{"formula": "ordered Sr₀.₅Ca₁.₅Si", "sg": "Pmc2₁", "xc": "r2SCAN + spin-orbit coupling", "remark": "The undoped crystal's own electrons and holes change the coefficient by 10 μV/K or more up to 10¹⁸ per cm³ at 600 K and up to 10¹⁹ at 900 K, and the second set's often at heavier doping and lower temperature too. Those values, of which some even have their sign reversed, hang on the gap, and on giving electrons and holes the same relaxation time. r2SCAN usually makes a gap too narrow. HSE06 gives these bands a gap of 0.81 eV", "intrinsic Seebeck coefficient along the c axis at room temperature [μV/K]": 593}
{"formula": "Ba₆PdAg", "sg": "P-31c", "xc": "DFT (r2SCAN)", "barium electric field gradient (Vzz) [×10²¹ V/m²]": -7.26, "Ba quadrupolar asymmetry parameter ηQ": 0.30, "abs(CQ) for Ba [MHz]": 41.4, "highest nuclear quadrupole resonance frequency of barium [MHz]": 21.0, "palladium electric field gradient (Vzz) [×10²¹ V/m²]": 0.30, "Pd quadrupolar asymmetry parameter ηQ": 0.00}
{"formula": "Hg2PuF8", "sg": "I-4", "xc": "r2SCAN+U", "mercury electric field gradient (Vzz) [×10²¹ V/m²]": 19.6, "Hg quadrupolar asymmetry parameter ηQ": 0.14, "abs(CQ) for Hg [MHz]": 183, "highest nuclear quadrupole resonance frequency of mercury [MHz]": 91.9}
{"formula": "CsPbDyI₆", "sg": "P312", "xc": "hybrid DFT (HSE06)", "remark": "4f levels left out", "theoretical band gap in the presence of spin-orbit coupling [eV]": 3.16, "theoretical smallest direct gap including spin–orbit coupling (SOC) [eV]": 3.16}
{"formula": "ordered Ba₀.₅Ca₀.₅Al", "sg": "C2/m", "xc": "DFT (r2SCAN)", "atomic volume [Å^3/atom]": 37.3}
{"formula": "Ac₃ZnGe", "sg": "C2/m", "xc": "DFT (r2SCAN)", "spin polarization at EF [%]": -6}
{"formula": "Cs₂HgSeBr₆", "sg": "I4/mmm", "xc": "r2SCAN+rVV10", "abs(CQ) for Hg [MHz]": 430, "highest nuclear quadrupole resonance frequency of mercury [MHz]": 215}
{"formula": "AgCd₂(BO₃)₂", "sg": "P-1", "xc": "r2SCAN shifted to the HSE06 gap", "direct absorption coefficient at 589 nm [per μm]": 15}
{"formula": "BaAuAlSn2", "sg": "I4mm", "xc": "DFT (r2SCAN)", "abs(CQ) for Au [MHz]": 135, "highest nuclear quadrupole resonance frequency of gold [MHz]": 67.7}
{"formula": "La₂Mg₄PdAu", "sg": "Amm2", "xc": "DFT (r2SCAN)", "gold electric field gradient (Vzz) [×10²¹ V/m²]": 29.5, "Au quadrupolar asymmetry parameter ηQ": 0.29}
{"formula": "Ag2MnGeTe4", "sg": "Pmn21", "xc": "r2SCAN+rVV10 shifted to the HSE06 gap", "lowest photon energy with direct absorption coefficient α_dir ≥ 10 μm⁻¹ [eV]": 1.96}
{"formula": "SrAuZn", "sg": "C2/m", "case": "Mössbauer hyperfine parameters of 197Au", "xc": "DFT (r2SCAN)", "quadrupolar splitting for Au [mm/s]": 1.25, "gold electric field gradient (Vzz) [×10²¹ V/m²]": 11.4, "Au quadrupolar asymmetry parameter ηQ": 0.46}
{"formula": "Ba2OTe", "sg": "P4/nmm", "case": "O vacancy, in the growth that favours it most", "xc": "r2SCAN+rVV10 with HSE06 band edges", "remark": "further charges may be stable", "defect formation energy E^f for a mid-gap Fermi level [eV]": -1.51}
{"formula": "WNi₃Rh₂", "sg": "Cmmm", "xc": "r2SCAN + spin-orbit coupling", "Rh orbital moment for magnetization along the a axis [μB]": 0.004, "orbital moment of Rh for c-axis magnetisation [μB]": 0.003}
{"formula": "V₁₂PtGe₃", "sg": "Pmmm", "xc": "DFT (r2SCAN)", "platinum electric field gradient (Vzz) [×10²¹ V/m²]": -4.90, "Pt quadrupolar asymmetry parameter ηQ": 0.25}
{"formula": "CsH(110) with a SrMnO₃(110) overlayer", "xc": "r2SCAN+rVV10", "work of separation (WoS) [J m-2]": 0.55}